Ni₃Cu₂Al [P-3m1] by GGA-PBEsol -> net magnetization 0.00 μB per atom
Hf₂Ni₂Hg(010) slab [Cmmm], sites: 1 by RPA, on RPBE's structures -> RPA adsorption energy of F -1.97 eV
Ga₇Te₁₀ [R32] by G0W0@r²SCAN (with r²SCAN's spin-orbit coupling added) -> computed direct bandgap Eg,dir (G0W0 with SOC) 1.80 eV, computed G0W0+SOC direct–fundamental gap difference 0.07 eV
C6ON4 [P21/c], (100) surface by r²SCAN+rVV10 -> surface formation energy 0.11 J/m²